First-principles data

Q: What does r2SCAN give for RbNaP2O6 (P1, no. 1)?
A: The ion-clamped dielectric constant (r²SCAN) is 2.25.

Q: What does r2SCAN give for CsAgTe (P63/mmc, no. 194)?
A: The ion-clamped dielectric constant (r²SCAN) is 6.26.

Task: estimate the r2SCAN result for PbSi2O5 (C2, no. 5).
Answer: ion-clamped dielectric constant (r²SCAN) 3.17

Q: What does r2SCAN give for CaAl2Se4 (Cccm, no. 66)?
A: The ion-clamped dielectric constant (r²SCAN) is 5.29.